Simulation summary

a single Cu adatom at an Mg-substituted close-packed step of Cu(100), with every second edge atom replaced by Mg was studied in transition-state theory on RPBE with r2SCAN+rVV10's prefactor (remark: the same calculation in r2SCAN+rVV10 missed its lab check on barriers; the adatom is metastable, as it's lower once it enters or rearranges the surface; the added element's arrangement is assumed), where its rate per path of hopping on the terrace (25 °C) equals 6200 s⁻¹, its rate per path of hopping on the terrace (100 °C) equals 360000 s⁻¹, its rate per path of hopping on the terrace (250 °C) equals 3.6e+07 s⁻¹ and its rate per path of hopping on the terrace (400 °C) equals 4.7e+08 s⁻¹.

a single Rh adatom at an Ag-substituted A-type step of Rh(111), with every second edge atom replaced by Ag was studied in transition-state theory on PBEsol (remark: the same calculation in r2SCAN+rVV10 missed its lab check on barriers; the adatom is metastable, as it's lower once it enters or rearranges the surface; the added element's arrangement is assumed), where its rate per path of hopping on the terrace (25 °C) equals 7.8e+08 s⁻¹, its rate per path of hopping on the terrace (100 °C) equals 3.9e+09 s⁻¹, its rate per path of hopping on the terrace (250 °C) equals 2.5e+10 s⁻¹ and its rate per path of hopping on the terrace (400 °C) equals 6.9e+10 s⁻¹.

Within transition-state theory on RPBE with PBEsol's prefactor, a single Ti adatom at an A step (with a square microfacet) of Ru(0001) (remark: the same calculation in r2SCAN+rVV10 missed its lab check on barriers) is found to have a rate per path of hopping on the terrace (25 °C) of 1.4e+07 s⁻¹, a rate per path of hopping on the terrace (100 °C) of 1.8e+08 s⁻¹, a rate per path of hopping on the terrace (250 °C) of 3.2e+09 s⁻¹ and a rate per path of hopping on the terrace (400 °C) of 1.6e+10 s⁻¹.